Calculated properties

Within RPBE, an isolated sheet of ordered GeTe₀.₅Se₀.₅ (uniaxial strain of -1% parallel to the shortest primitive vector) (remark: doubtful) is found to have an electron affinity of 3.3 eV. In₂NP [P4̄m2, no. 115] was studied in DFT-PBEsol, where its elastic constant C44 equals 43.94 GPa. BaSrNb₂O₆ [Fm3̄m, no. 225] was studied in SevenNet-l3i5 (machine-learned potential), where its shear modulus (Hill average) equals 74.18 GPa, its Young's modulus (Hill average) equals 194.2 GPa, its Poisson's ratio (Hill average) equals 0.309, its longitudinal speed of sound in a polycrystal equals 6.685 km/s, its transverse speed of sound in a polycrystal equals 3.517 km/s and its elastic Debye temperature equals 485.4 K. MnFePdNi [P4mm] was studied in PET-OMat-S (machine-learned potential), where its formation energy equals -0.1 eV/atom.